Within GGA-PBEsol, an ordered alloy with In on 1 of 16 Ge sites in germanium in Fd3̄m (neutral Ge15In cell of symmetry F-43m, in tension along [111], other stresses relaxed) is found to have a true tensile stress σ at ε = 15% of 11.7 GPa, a true tensile stress σ at ε = 17.5% of 11.8 GPa and a true tensile stress σ at ε = 20% of 11.5 GPa.
Within RPBE, Ru in Fm-3m (in tension along [210], other stresses relaxed) (remark: past the first instability in r2SCAN) is found to have a true tensile stress σ at ε = 7.5% of 24.3 GPa, a true tensile stress σ at ε = 10% of 29.9 GPa, a true tensile stress σ at ε = 12.5% of 34.0 GPa, a true tensile stress σ at ε = 15% of 36.4 GPa, a true tensile stress σ at ε = 16% of 36.6 GPa and a true tensile stress σ at ε = 17.5% of 36.2 GPa.
An ordered alloy with Pb on 1 of 16 Mo sites in molybdenum in Im3̄m (neutral Mo15Pb cell of symmetry Pm-3m, in tension along [100], other stresses relaxed) was studied in RPBE, where its true tensile stress σ at ε = 15% equals 18.4 GPa.